{"formula": "cobalt aluminide (110) in contact with N-terminated tungsten carbide-type tantalum nitride (0001)", "xc": "r2SCAN+rVV10", "work of separation [J/m²]": 4.22, "work of adhesion (at most twice the metal's surface energy) [J/m²]": 4.22, "contact angle [degrees]": 55, "spacing [Å]": 1.32}